Simulation summary

## Co3MnB2 [Fmm2]
r2SCAN+rVV10 results
remark: doubtful: the cell and its end members may not have kept one structure
Mn2B–Co2B mixing energy (I4/mcm endmembers as reference): -91.65 meV per atom